{"compound": "Al8N2AsP3Sb2", "space_group": "C2", "method": "SevenNet-0 (machine-learned potential)", "VRH shear modulus G [GPa]": 26.42, "Hill-averaged Young's modulus [GPa]": 71.59, "Poisson's ratio from the Hill-averaged bulk and shear moduli": 0.355, "isotropic aggregate V_P [km/s]": 5.817, "isotropic aggregate V_S [km/s]": 2.760, "Debye temperature from elastic constants [K]": 342.8}
{"compound": "Ti6Ga2C", "space_group": "Fm-3m", "method": "PET-OMat-S (machine-learned potential)", "remark": "without LO-TO splitting", "highest Γ-point phonon frequency [cm-1]": 610}